Computed values

Compound, Space group, Case, Functional, Remark, Magnetic moment [Bohr magnetons per atom]
Ti4NbCo5, P4/mmm, at 16 GPa, WC, doubtful, 0.13